non-crystalline InGaZnO4, O atom (bonded to 2 In and 2 Ga at 2.06 to 2.42 Å), defect-free, quenched sample 1 by r²SCAN (remark: such values missed their lab check; a learned potential made the glass) => quadrupole coupling C_Q of ¹⁷O 3.49 MHz, field-gradient asymmetry η 0.76
non-crystalline In–Ga–Zn oxide with [In]:[Ga]:[Zn] = 3:1:2, O atom (bonded to 1 In and 3 Zn at 1.97 to 2.15 Å), defect-free, quenched sample 4 by HSE06 on r2SCAN geometries (remark: such values missed their lab check; a learned potential made the glass) => quadrupole coupling C_Q of ¹⁷O 2.37 MHz
non-crystalline In2O3, O atom (bonded to 4 In at 2.09 to 2.25 Å), defect-free, quenched sample 4 by r²SCAN (remark: such values missed their lab check; a learned potential made the glass) => quadrupole coupling C_Q of ¹⁷O -2.58 MHz, field-gradient asymmetry η 0.83